Calculated properties

| Crystal | Space group | Method | Result |
|---|---|---|---|
| rhombohedral Ca3Mg2Ni7 | R-3m, no. 166 | r2SCAN | bulk modulus 88 GPa |
| SrLaRu2O6 | Pmn21 | r2SCAN | volume 12.3 Å³/atom |
| monoclinic Sc4Mg5Ag2 | P2/m, no. 10 | r2SCAN | colour CIELAB (L*) 82; colour CIELAB (a*) 0.00; colour CIELAB (b*) 5; colour CIELAB (C*) 5 |
| monoclinic Ba2V(BO3)2 | C2/m, no. 12 | r²SCAN+U | elastic constant (C44) 8.5 GPa; elastic constant (C55) 31.7 GPa; elastic constant (C66) 58.0 GPa; elastic constant (C15) 25.5 GPa; elastic constant (C25) -4.1 GPa; elastic constant (C35) 1.7 GPa |
| monoclinic Zr2IrSi | P21/m, no. 11 | r2SCAN | formation energy -0.94 eV/atom |
| rhombohedral Ti4NbN2 | R-3m, no. 166 | r2SCAN | states at the Fermi level per eV per atom of its element (Ti 3d) 0.68; states at the Fermi level per eV per atom of its element (Nb 4d) 0.76; states at the Fermi level per eV per atom of its element (N 2p) 0.048 |
| monoclinic C11H17NO | C2, no. 5 | r²SCAN+rVV10 | shear modulus 4.9 GPa; Young's modulus 12.6 GPa; Poisson ratio 0.29; density 1.21 g/cm³; hydrostatic bulk modulus 9.9 GPa; universal anisotropy index 0.43 |
| triclinic Mg2InGa4 | P1, no. 1 | r2SCAN | resistivity times mean free path along worst axis 26.1 ×10⁻¹⁶ Ω m² |
| NaTl3(SeO3)2 | P-3m1 | r2SCAN | mean electron effective mass 1.20 m_e |
| tetragonal Mg8InGa5 | I-4, no. 82 | r2SCAN | interband ε2 (3 eV) 7.0; interband ε2 (5 eV) 1.7 |
| Mg2Au6Al | P42/mnm | r2SCAN | formation energy -0.44 eV/atom |
| tetragonal CoNi2CuN | P4/mmm, no. 123 | r2SCAN | nearest neighbours (Co–N) 1.85 Å; nearest neighbours (Ni–N) 1.86 Å; nearest neighbours (Ni–Cu) 2.62 Å |
| TlIrCl6 | C2 | r²SCAN+rVV10 | electron mass within layers 2.1 m_e; electron density of states mass 1.6 m_e; effective density of conduction states at 300 K 5.1e+19 per cm³; distance to the next conduction band 1.19 eV; hole mass 1.9 m_e; hole mass within layers 1.8 m_e |
| tetragonal Cr3B2 | P4/mbm, no. 127 | r2SCAN | plasma frequency 2.57 eV; rms Fermi velocity 1.85 ×10⁵ m/s; resistivity times mean free path 15.3 ×10⁻¹⁶ Ω m²; lowest plasma frequency 2.44 eV; highest plasma frequency 2.80 eV; resistivity times mean free path along best axis 13.2 ×10⁻¹⁶ Ω m² |
| cubic TaW | Fd-3m, no. 227 | r2SCAN | states at the Fermi level 0.73 per eV per atom |
| cubic SrLaAgGe | F-43m, no. 216 | r2SCAN | states at the Fermi level 0.18 per eV per atom |
| tetragonal LaAg2Ga2 | P4/nmm, no. 129 | r2SCAN | electrons per atom (filled shells, Ga 4s) 1.3; band centre from the Fermi level (filled shells, Ga 4s) -6.29 eV; electrons per atom (filled shells, Ga 4p) 2.4; band centre from the Fermi level (filled shells, Ga 4p) -2.37 eV |
| orthorhombic Ta2Nb5Cr | Pbam, no. 55 | r2SCAN | electrons per atom (filled shells, Ta 5d) 3.9; band centre from the Fermi level (filled shells, Ta 5d) -1.79 eV; electrons per atom (filled shells, Nb 4d) 4.3; band centre from the Fermi level (filled shells, Nb 4d) -1.77 eV; electrons per atom (filled shells, Cr 3d) 4.9; band centre from the Fermi level (filled shells, Cr 3d) -2.08 eV |
| monoclinic CsRbHfO3 | C2/c, no. 15 | r2SCAN | volume 21.2 Å³/atom |
| monoclinic gadolinium titanate (Gd2Ti2O7) | C2/m, no. 12 | r2SCAN | hole mass (at 33° from the normal to the bc plane) 1.3 m_e; hole mass (along b) 3.9 m_e; hole mass (at 33° from c) 5.1 m_e |
| orthorhombic silicon disulfide | - | r²SCAN+rVV10 shifted to the HSE06 gap | refractive index at long wavelengths 2.07; electronic permittivity 4.30; refractive index at 589 nm 2.13; birefringence at long wavelengths 0.198; birefringence at 589 nm 0.215; Abbe number 27 |
| cubic TiRuIrAl | F-43m, no. 216 | r2SCAN | formation energy -1.09 eV/atom |
| monoclinic La6Au2PN | P21/c, no. 14 | r²SCAN+rVV10 | states at Fermi level with spin-orbit coupling 0.70 per eV per atom |
| Sr2NiIrO6 | P1 | r²SCAN+U | mean Bader basin volume (Sr) 15.5 Å³; mean Bader basin volume (Ni) 8.3 Å³; mean Bader basin volume (Ir) 10.2 Å³; mean Bader basin volume (O) 12.0 Å³ |